Computed values

Calculations on ordered YGa1.5Al0.5N3 [Cm, #8] with DFT (r2SCAN) yield an electron effective mass of 0.30 m_0.

Calculations on ordered LiTa0.5Nb0.5O3 [R-3, #148] (+3% [0001] uniaxial strain) with r²SCAN+rVV10 yield a calculated minimum direct energy gap of 3.280 eV.